Simulation summary

Task: estimate the r²SCAN-D4//ωB97X-D3(BJ) result for Mo(CO)3⁻ formation from gaseous Mo(C6H6)(CO)3 by electron-induced dipolar dissociation with loss of C6H6⁺ (remark: not checked against measurements).
Answer: thermochemical threshold energy at 0 K 10.16 eV

Task: estimate the B2GP-PLYP-D3(BJ)//ωB97X-D3(BJ) result for the gas-phase ion-pair formation e⁻ + Ru(allyl)2(CO)2 → Ru(allyl)2(CO)⁻ + CO⁺ + e⁻ (remark: not checked against measurements).
Answer: thermochemical threshold energy at 0 K 14.83 eV

Task: estimate the PBE0-D3(BJ)//ωB97X-D3(BJ) result for the gas-phase dissociative ionization e⁻ + In(SiH3)3 → In(SiH3)2 + SiH3⁺ + 2 e⁻ (remark: not checked against measurements).
Answer: thermochemical threshold energy at 0 K 10.75 eV

Q: What does ωB97M-V//ωB97X-D3(BJ) give for the gas-phase dissociative electron attachment e⁻ + AsCl2(NHtBu) → AsCl(NHtBu) + Cl⁻ (remark: not checked against measurements)?
A: The thermochemical threshold energy at 0 K is -0.25 eV.

Task: estimate the PBE0-D3(BJ)//ωB97X-D3(BJ) result for the polar dissociation of an isolated WO2Br molecule to WO2⁺ and Br⁻ by electron impact (remark: not checked against measurements).
Answer: thermochemical threshold energy at 0 K 9.72 eV

Task: estimate the B2GP-PLYP-D3(BJ)//ωB97X-D3(BJ) result for the gas-phase dissociative ionization e⁻ + SiOFBr → SiOF + Br⁺ + 2 e⁻ (remark: not checked against measurements).
Answer: thermochemical threshold energy at 0 K 15.30 eV

Q: What does B2GP-PLYP-D3(BJ)//ωB97X-D3(BJ) give for the gas-phase dissociative ionization e⁻ + GeF(NH2) → Ge(NH2)⁺ + F + 2 e⁻ (remark: not checked against measurements)?
A: The thermochemical threshold energy at 0 K is 12.30 eV.

Q: What does B2GP-PLYP-D3(BJ)//ωB97X-D3(BJ) give for the electron-attachment-induced cleavage of vapor-phase CFBr2I into neutral CBr2I and the atomic fluorine anion (remark: not checked against measurements)?
A: The thermochemical threshold energy at 0 K is 0.91 eV.

Q: What does PBE0-D3(BJ)//ωB97X-D3(BJ) give for the gas-phase DEA channel SeCl(NCO) + e⁻ → SeCl⁻ + NCO (remark: not checked against measurements)?
A: The thermochemical threshold energy at 0 K is 0.16 eV.

Task: estimate the PBE0-D3(BJ)//ωB97X-D3(BJ) result for the gas-phase ion-pair formation e⁻ + ZnH(OtBu) → Zn(OtBu)⁺ + H⁻ + e⁻ (remark: not checked against measurements).
Answer: thermochemical threshold energy at 0 K 10.69 eV

Q: What does ωB97M-V//ωB97X-D3(BJ) give for dissociative electron capture by HCl to give Cl + H⁻ in the gas phase (remark: not checked against measurements)?
A: The thermochemical threshold energy at 0 K is 3.63 eV.

Task: estimate the r²SCAN-D4//ωB97X-D3(BJ) result for the electron-attachment-induced cleavage of vapor-phase CF2Br into neutral CFBr and the atomic fluorine anion (remark: not checked against measurements).
Answer: thermochemical threshold energy at 0 K 0.98 eV

Task: estimate the r²SCAN-D4//ωB97X-D3(BJ) result for the gas-phase dissociative electron attachment e⁻ + Si(OMe)3 → Si(OMe)2 + OCH3⁻ (remark: not checked against measurements).
Answer: thermochemical threshold energy at 0 K 1.50 eV

Task: estimate the B2GP-PLYP-D3(BJ)//ωB97X-D3(BJ) result for the gas-phase electron–FeCl2 collision process yielding the FeCl⁺ fragment ion, a neutral Cl atom and 2 free electrons (remark: not checked against measurements).
Answer: thermochemical threshold energy at 0 K 12.60 eV

Q: What does ωB97M-V//ωB97X-D3(BJ) give for the gas-phase dissociative electron attachment e⁻ + RhCp(CO)(py) → Rh(CO)(py)⁻ (rearranged) + Cp (py: pyridine) (remark: not checked against measurements; far from the other functionals)?
A: The thermochemical threshold energy at 0 K is 1.98 eV.

Task: estimate the B2GP-PLYP-D3(BJ)//ωB97X-D3(BJ) result for the gas-phase dissociative ionization e⁻ + MoCl4(PMe3) → MoCl3(PMe3) + Cl⁺ + 2 e⁻ (remark: not checked against measurements; a ground state's spin is unsure).
Answer: thermochemical threshold energy at 0 K 16.36 eV